Computed values

Calculations on one Li atom inserted into a silicon-rich a-SiN:H network containing 13% hydrogen (Fermi level at the middle of the band gap) with DD-PBE0 on r2SCAN geometries (remark: not checked against measurements; the glass is a bond-switching model) yield a most stable charge state of 1 e.
Calculations on an interstitial Sb solute atom in hydrogenated amorphous silicon carbonitride SiCN:H (39% H) (Fermi level at the middle of the band gap) with r2SCAN+rVV10 on r2SCAN geometries (remark: not checked against measurements; the glass is a bond-switching model) yield a most stable charge state of 0.00 e.
With HSE06 on r2SCAN geometries, we obtain for a single Na impurity atom in a bond-switched amorphous SiO₂ network at ordinary density (Fermi level at the middle of the band gap) (remark: not checked against measurements; the glass is a bond-switching model) a most stable charge state of 1 e.
With r2SCAN+rVV10 on r2SCAN geometries, we obtain for an extra Li atom in amorphous WO3 (Fermi level at mid-gap) (remark: not checked against measurements; a learned potential made the glass) a most stable charge state of 1 e.
Calculations on an extra K atom in amorphous SiOCN with 11% H (Fermi level at mid-gap) with PBEsol on r2SCAN geometries (remark: not checked against measurements; the glass is a bond-switching model) yield a most stable charge state of 1 e.
Calculations on an extra Cu atom in amorphous Zr2Al2O7 (Fermi level at mid-gap) with DFT-r2SCAN (remark: not checked against measurements; a learned potential made the glass) yield a most stable charge state of 1 e.
Calculations on an extra Al atom in amorphous sp²-bonded BN (Fermi level at mid-gap) with DD-PBE0 on r2SCAN geometries (remark: not checked against measurements; the glass is a bond-switching model) yield a most stable charge state of 1 e.
Calculations on an added K atom in a-ZrO₂ (Fermi level at the middle of the band gap) with DD-PBE0 on r2SCAN geometries (remark: not checked against measurements; a learned potential made the glass) yield a most stable charge state of 1 e.